Calculated properties

LaAlTeSe [P1], 2 + 2 superlattice; DFT (PBEsol); ΔH$_{f}$: -1.21 eV atom⁻¹
AlB2-type CrB$_{2}$; HSE06 hybrid DFT (remark: doubtful: it includes the strain energy of another functional's geometry); ΔH$_{f}$: -0.23 eV atom⁻¹ [experiment: formation enthalpy -125.5 kJ/mol (hexagonal, 298 K)]
HfV$_{2}$MoN$_{2}$ [Imm2, No. 44]; DFT-LDA (remark: doubtful: it includes the strain energy of another functional's geometry); ΔH$_{f}$: -1.18 eV atom⁻¹
CuCNS [P6$_{3}$mc, No. 186]; r2SCAN meta-GGA; ΔH$_{f}$: 0.08 eV atom⁻¹
Zr$_{2}$PtCo$_{3}$Ge$_{4}$ [P-4m2, No. 115]; MACE-MPA-0 (machine-learned potential); ΔH$_{f}$: -0.51 eV atom⁻¹
CdHgC$_{2}$N$_{4}$ [P-3m1, No. 164], superlattice with a 3 + 3 repeat; r2SCAN meta-GGA; ΔH$_{f}$: 0.21 eV atom⁻¹
Nb$_{2}$Ti$_{2}$MoWCo$_{2}$ [Pma2, No. 28], superlattice with a 2 + 2 repeat; PET-OMat-S (machine-learned potential); ΔH$_{f}$: -0.12 eV atom⁻¹
Ta$_{2}$WAl [P4/mmm, No. 123]; PET-MAD-S 1.6 (machine-learned potential); ΔH$_{f}$: -0.13 eV atom⁻¹